First-principles data

Task: estimate the harmonic transition-state theory on r2SCAN+rVV10//rev-vdW-DF2 result for Mo(cyclo-C(CHCH$_3$)CHCHCHCH)* → Mo* + cyclo-C(CHCH$_3$)CHCHCHCH* on Mo(110) (remark: the same calculation in rev-vdW-DF2 missed its lab check on barriers; an adsorbate's ring lies on the surface, and has nearly left its metal).
Answer: log10(k$_1$/s⁻¹), forward step, T = 200 °C 10.6, log10(k$_1$/s⁻¹), forward step, T = 300 °C 11.0 and log10(k$_1$/s⁻¹), forward step, T = 400 °C 11.4

Task: estimate the harmonic transition-state theory on RPBE//rev-vdW-DF2 result for the reaction SiH4* + I* → SiH3* + HI* on Si-terminated tetragonal MoSi2(112) precovered with 5.6 I per nm² (1.24 nm² cell) (remark: the surface itself rearranges; the layer rearranges into a higher form than its reference, and a lower one may exist; the search may have missed a lower arrangement of the layer).
Answer: log10 of the site-normalized forward rate constant in s⁻¹ at unit coverages, 200 °C -7.4, log10 of the site-normalized forward rate constant in s⁻¹ at unit coverages, 300 °C -4.0 and log10 of the site-normalized forward rate constant in s⁻¹ at unit coverages, 400 °C -1.6

Q: What does harmonic transition-state theory on optB88-vdW//rev-vdW-DF2 give for the elementary step CH$_3$CH(CH$_3$)OH* → CH$_3$CH(CH$_3$)O* + H* on O-covered Ru(0001) with 9.8 preadsorbed O atoms per nm² (A = 1.02 nm²) (remark: the same calculation in rev-vdW-DF2 missed its lab check on clean surfaces' barriers; may be too fast, as any rise to the separated fragments isn't counted)?
A: The log10(k$_1$/s⁻¹), forward step, T = 200 °C is 0.2, the log10(k$_1$/s⁻¹), forward step, T = 300 °C is 2.4 and the log10(k$_1$/s⁻¹), forward step, T = 400 °C is 3.9.

Q: What does harmonic transition-state theory on rev-vdW-DF2 give for bond cleavage in N$_2$O* yielding NO* and N* on the (111) facet of Ir after preadsorption of 1.9 C5H4Et per nm² (A = 1.61 nm²) (remark: this method missed its lab check on clean surfaces' barriers)?
A: The log10(k$_1$/s⁻¹), forward step, T = 200 °C is 7.0, the log10(k$_1$/s⁻¹), forward step, T = 300 °C is 8.1, the log10(k$_1$/s⁻¹), forward step, T = 400 °C is 8.9 and the log10 of the reactive sticking probability at 300 °C, assuming no blocking by the layer is -1.0.

Q: What does harmonic transition-state theory on rev-vdW-DF2 give for the reaction C6H6* → cyclo[CCHCHCHCHCH]* + H* on Si/Ti-terminated C54-TiSi2(131) (axes a < b < c) (remark: this method missed its lab check on barriers)?
A: The log10(k$_1$/s⁻¹), forward step, T = 200 °C is -0.1, the log10(k$_1$/s⁻¹), forward step, T = 300 °C is 2.1, the log10(k$_1$/s⁻¹), forward step, T = 400 °C is 3.7, the log10(k$_{rev}$/s⁻¹) at 300 °C, per site at unit coverages is 2.5 and the log10 of the reactive uptake coefficient per gas-surface collision at T = 300 °C is -2.4.

Q: What does harmonic transition-state theory on optB88-vdW//rev-vdW-DF2 give for the reaction RhCp(CO)2* + H* → Rh(CO)2* + CpH* on Rh(211) precovered with 11.2 H per nm² (A = 1.78 nm²) (remark: the same calculation in rev-vdW-DF2 missed its lab check on clean surfaces' barriers; an adsorbate's ring lies on the surface, and has nearly left its metal; the barrier may be too low, as DFT didn't follow the whole path; DFT didn't follow the whole path; may be too fast, as any rise to the separated fragments isn't counted)?
A: The log10 of the site-normalized forward rate constant in s⁻¹ at unit coverages, 200 °C is 4.8, the log10 of the site-normalized forward rate constant in s⁻¹ at unit coverages, 300 °C is 6.3 and the log10 of the site-normalized forward rate constant in s⁻¹ at unit coverages, 400 °C is 7.3.

Q: What does harmonic transition-state theory on RPBE//rev-vdW-DF2 give for the reaction PtF4* → PtF3* + F* on Pt(111)?
A: The log10(k$_1$/s⁻¹), forward step, T = 200 °C is 5.6, the log10(k$_1$/s⁻¹), forward step, T = 300 °C is 6.9, the log10(k$_1$/s⁻¹), forward step, T = 400 °C is 7.8 and the log10(k$_{rev}$/s⁻¹) at 300 °C, per site at unit coverages is 5.5.

Q: What does harmonic transition-state theory on optB88-vdW//rev-vdW-DF2 give for the reaction AlH(iPr-amd)* → AlH* + iPr-amd* on Al/Cu-terminated η2-CuAl(001) (axes b < c < a) (iPr-amd: N,N'-diisopropylacetamidinate) (remark: the same calculation in rev-vdW-DF2 missed its lab check on barriers; the barrier may be far too high, as the path may not begin at the reactant's lowest pose)?
A: The log10(k$_1$/s⁻¹), forward step, T = 200 °C is 3.3, the log10(k$_1$/s⁻¹), forward step, T = 300 °C is 5.2, the log10(k$_1$/s⁻¹), forward step, T = 400 °C is 6.6 and the log10(k$_{rev}$/s⁻¹) at 300 °C, per site at unit coverages is 4.8.

Task: estimate the harmonic transition-state theory on optB88-vdW//rev-vdW-DF2 result for the elementary step Hf(NH$_2$)Cl* + H* → Hf(NH$_2$)* + HCl* on Hf/N-terminated HfN(100) (remark: the same calculation in rev-vdW-DF2 missed its lab check on barriers; the saddle is only one stage's, and another may be higher; freeing the products takes more than this barrier; DFT didn't follow the whole path; a reactant or product has no intact minimum).
Answer: log10 of the site-normalized forward rate constant in s⁻¹ at unit coverages, 200 °C -27.2, log10 of the site-normalized forward rate constant in s⁻¹ at unit coverages, 300 °C -20.0 and log10 of the site-normalized forward rate constant in s⁻¹ at unit coverages, 400 °C -14.9

Task: estimate the harmonic transition-state theory on optB88-vdW//rev-vdW-DF2 result for the reaction Sc(Me-amd)Cp2* → Sc(CH3NC(CH3)NCH2)Cp2* + H* on Al/Sc-terminated Al3Sc(111) precovered with 6.9 CH3 per nm² (2.03 nm² cell, Me-amd: N,N'-dimethylacetamidinate) (remark: the same calculation in rev-vdW-DF2 missed its lab check on clean surfaces' barriers; may be too fast, as any rise to the separated fragments isn't counted).
Answer: log10(k$_1$/s⁻¹), forward step, T = 200 °C -5.2, log10(k$_1$/s⁻¹), forward step, T = 300 °C -2.2, log10(k$_1$/s⁻¹), forward step, T = 400 °C -0.1 and log10 of the reactive sticking probability at 300 °C, assuming no blocking by the layer -13.5

Task: estimate the harmonic transition-state theory on RPBE//rev-vdW-DF2 result for cyclo[C(CHCH$_3$)CHCHCHCH]* → cyclo[C(CHCH$_2$)CHCHCHCH]* + H* on the Al-terminated (100) surface of NiAl (remark: the barrier may be too low, as DFT didn't follow the whole path).
Answer: log10(k$_1$/s⁻¹), forward step, T = 200 °C 3.8, log10(k$_1$/s⁻¹), forward step, T = 300 °C 5.3, log10(k$_1$/s⁻¹), forward step, T = 400 °C 6.3, log10(k$_{rev}$/s⁻¹) at 300 °C, per site at unit coverages 2.4 and log10 of the reactive uptake coefficient per gas-surface collision at T = 300 °C 0.0

Q: What does harmonic transition-state theory on r2SCAN+rVV10//rev-vdW-DF2 give for the reaction C2H5* → CH3CH* + H* on Al-terminated Ni2Al3(10-11) (remark: the same calculation in rev-vdW-DF2 missed its lab check on barriers)?
A: The log10(k$_1$/s⁻¹), forward step, T = 200 °C is -2.6, the log10(k$_1$/s⁻¹), forward step, T = 300 °C is 0.0, the log10(k$_1$/s⁻¹), forward step, T = 400 °C is 1.9 and the log10(k$_{rev}$/s⁻¹) at 300 °C, per site at unit coverages is 0.0.

Q: What does harmonic transition-state theory on rev-vdW-DF2 give for Al(CH3CH(CH2)CH3)2* + RuF5* → Al(CH3CH(CH2)CH3)2F* + RuF4* on the Al/Ru-terminated RuAl(110) surface (remark: this method missed its lab check on barriers; a lower minimum lies just before the saddle)?
A: The log10 of the site-normalized forward rate constant in s⁻¹ at unit coverages, 200 °C is 10.2, the log10 of the site-normalized forward rate constant in s⁻¹ at unit coverages, 300 °C is 10.7 and the log10 of the site-normalized forward rate constant in s⁻¹ at unit coverages, 400 °C is 11.1.

Q: What does harmonic transition-state theory on r2SCAN+rVV10//rev-vdW-DF2 give for the reaction AlH(N(CH3)2)2* → AlH(N(CH3)2)* + N(CH3)2* on Al-terminated D023-ZrAl3(110) (remark: the same calculation in rev-vdW-DF2 missed its lab check on barriers)?
A: The log10(k$_1$/s⁻¹), forward step, T = 200 °C is 3.8, the log10(k$_1$/s⁻¹), forward step, T = 300 °C is 5.6, the log10(k$_1$/s⁻¹), forward step, T = 400 °C is 6.8, the log10(k$_{rev}$/s⁻¹) at 300 °C, per site at unit coverages is 4.3 and the log10 of the reactive uptake coefficient per gas-surface collision at T = 300 °C is 0.0.

Task: estimate the harmonic transition-state theory on rev-vdW-DF2 result for the reaction Ta(CH3C(CH2)(CH3)N)(N(CH3)2)3* → Ta(N(CH3)2)3* + CH3C(CH2)(CH3)N* on N-terminated ε-TaN(10-11) (remark: this method missed its lab check on barriers).
Answer: log10(k$_1$/s⁻¹), forward step, T = 200 °C -2.8, log10(k$_1$/s⁻¹), forward step, T = 300 °C -0.1, log10(k$_1$/s⁻¹), forward step, T = 400 °C 1.9 and log10(k$_{rev}$/s⁻¹) at 300 °C, per site at unit coverages -11.7

Task: estimate the harmonic transition-state theory on r2SCAN+rVV10//rev-vdW-DF2 result for the reaction Co(Me-amd)2* → Co(Me-amd)* + Me-amd* on Si-terminated CoSi2(111) precovered with 16.1 Si per nm² (1.49 nm² cell, Me-amd: N,N'-dimethylacetamidinate) (remark: the same calculation in rev-vdW-DF2 missed its lab check on clean surfaces' barriers; the saddle has no imaginary mode on a rigid slab; may be too fast, as any rise to the separated fragments isn't counted; may be bound too weakly, as this method favours another spin).
Answer: log10(k$_1$/s⁻¹), forward step, T = 200 °C 3.1, log10(k$_1$/s⁻¹), forward step, T = 300 °C 4.8, log10(k$_1$/s⁻¹), forward step, T = 400 °C 6.0 and log10 of the reactive uptake coefficient per gas-surface collision at T = 300 °C 0.0